[PBEsol] β-Si3N4 in P6_3/m, interstitial Al (Al_i), charge +3: on-site force constant of Al along the softest direction = 4.4 eV/Å², on-site force constant of Al along the intermediate principal axis = 6.6 eV/Å², on-site spring constant k_max of aluminum in the direction of greatest stiffness = 6.6 eV/Å²
[RPBE-D3//r²SCAN+rVV10] atomic N adsorbed on bare amorphous InGaZnO4, coverage 0.86 per nm² (remark: not checked against measurements; one small patch, and a learned potential made the glass; a bond of the surface opens): binding energy to the surface (negative if bound) = -2.67 eV, E_ads (vs. ½ N2) = 2.39 eV
[HSE06] HfO2 in Pca2_1, C–vacancy pair moving on the O sublattice, path: the lowest for long-range travel along one line, charge 0 (remark: a rival form or path lies close; not checked against measurements): lowest eigenvalue of the saddle-point elastic dipole tensor relative to the orientation-averaged ground state (positive for lattice expansion) = -2.0 eV, intermediate principal value of the saddle-point elastic dipole tensor relative to the orientation-averaged ground state (positive = expansive) = 9.8 eV, largest eigenvalue of ΔPij = Pij(saddle) − ⟨Pij(ground state)⟩ averaged over orientations (positive for lattice expansion) = 15.4 eV
[RPA+rSE@PBEsol//r²SCAN+rVV10] TiCl4 on clean 4H-SiC(11-20), coverage 0.93 per nm², intact (remark: not checked against measurements): binding energy to the surface (negative if bound) = -3.08 eV